Crystal, Symmetry, Theory, Computed bandgap energy [eV]
WS3, P4/nmm, DFT-r2SCAN, 0.00
orthorhombic Ba2SnSrTe4, Amm2, PBEsol0, 2.13